DFT results

Calculations on a wurtzite Zn0.67Mg0.33O(0001) film sandwiched between C-terminated TaC(111) electrodes under short-circuit conditions (8 cation layers thick, ordered alloy with zigzag minority-cation chains, rocksalt TaC strained to match the film, abrupt interfaces, single domain, layers numbered from the interface the polarization points away from) with r²SCAN+rVV10 (remark: not checked against measurements) yield a LDOS at EF (cation plane 1) of 0.013 per eV per cation, a LDOS at EF (cation plane 2) of 0.0010 per eV per cation, a LDOS at EF (cation plane 3) of 0.00013 per eV per cation, a LDOS at EF (cation plane 4) of 1.6e-05 per eV per cation, a LDOS at EF (cation plane 5) of 6.8e-06 per eV per cation and a LDOS at EF (cation plane 6) of 4.3e-05 per eV per cation.
With r²SCAN+rVV10, we obtain for a shorted capacitor of wurtzite Al0.86B0.14N (0001) between Ta-ended TaN(111) electrodes (8 cation planes thick, ordered alloy with zigzag chains of the rarer cation, rock-salt TaN strained to fit the film, single domain, planes counted from the interface that the polarization points away from) (remark: not checked against measurements; an interface reacted) a LDOS at EF (cation plane 1) of 0.0079 per eV per cation, a LDOS at EF (cation plane 2) of 0.00070 per eV per cation, a LDOS at EF (cation plane 3) of 7.6e-05 per eV per cation, a LDOS at EF (cation plane 4) of 1.3e-05 per eV per cation, a LDOS at EF (cation plane 5) of 4.6e-05 per eV per cation and a LDOS at EF (cation plane 6) of 0.00030 per eV per cation.
Calculations on a polar o-phase (Pca21) Hf0.5Zr0.5O2 (111) layer between two grounded Rh (111) contacts (6 cation planes thick, ordered alloy, fcc Rh strained to fit the film, abrupt single-domain model, polarization counted from cubic fluorite, with 1/2 O removed and 1/2 F added for each outermost cation at its top interface, polarized toward the top interface, planes counted from the interface that the polarization points away from) with r²SCAN+rVV10 (remark: not checked against measurements) yield a LDOS at EF (cation plane 1) of 0.054 per eV per cation, a LDOS at EF (cation plane 2) of 0.0032 per eV per cation, a LDOS at EF (cation plane 3) of 0.00016 per eV per cation, a LDOS at EF (cation plane 4) of 0.00021 per eV per cation, a LDOS at EF (cation plane 5) of 0.0045 per eV per cation and a LDOS at EF (cation plane 6) of 0.098 per eV per cation.
Calculations on a shorted capacitor of polar (Pca21) Hf0.5Zr0.5O2 (001) between Cu(111) electrodes (8 cation planes thick, ordered alloy, fcc Cu strained to fit the film, abrupt single-domain model, polarization counted from cubic fluorite, polarized from bottom to top, with one O moved from the film's outermost layer into the electrode at the top interface, one per 79 Å², neutral cell, planes counted from the interface that the polarization points away from) with r²SCAN+rVV10 (remark: not checked against measurements) yield a LDOS at EF (cation plane 1) of 0.050 per eV per cation, a LDOS at EF (cation plane 2) of 0.0024 per eV per cation, a LDOS at EF (cation plane 3) of 0.00015 per eV per cation, a LDOS at EF (cation plane 4) of 1.5e-05 per eV per cation, a LDOS at EF (cation plane 5) of 3.9e-05 per eV per cation and a LDOS at EF (cation plane 6) of 0.00060 per eV per cation.
Calculations on an MFM capacitor at 0 V (ferroelectric: tetragonal P4mm PbZr0.5Ti0.5O3 (001), both electrodes: Pd (001)) (16 cation planes thick, ending in (Zr,Ti)O2 below and PbO above, ordered alloy, fcc Pd strained to fit the film, single domain, polarized away from the top interface, planes counted from the interface that the polarization points away from) with r²SCAN+rVV10 (remark: not checked against measurements; an interface reacted) yield a LDOS at EF (cation plane 1) of 0.068 per eV per cation, a LDOS at EF (cation plane 2) of 0.015 per eV per cation, a LDOS at EF (cation plane 3) of 0.0017 per eV per cation, a LDOS at EF (cation plane 4) of 0.00061 per eV per cation, a LDOS at EF (cation plane 5) of 8.6e-05 per eV per cation and a LDOS at EF (cation plane 6) of 3e-05 per eV per cation.
Calculations on a wurtzite ZnO(0001) thin film sandwiched between NiAl(110) electrodes under short-circuit conditions (abrupt single-domain model, 8 cation planes across the film, CsCl-type NiAl lattice-matched to the film by strain, polarization pointing toward higher plane numbers) with r²SCAN+rVV10 (remark: not checked against measurements) yield a LDOS at EF (cation plane 1) of 0.027 per eV per cation, a LDOS at EF (cation plane 2) of 0.0059 per eV per cation, a LDOS at EF (cation plane 3) of 0.0057 per eV per cation, a LDOS at EF (cation plane 4) of 0.0050 per eV per cation, a LDOS at EF (cation plane 5) of 0.0033 per eV per cation and a LDOS at EF (cation plane 6) of 0.0021 per eV per cation.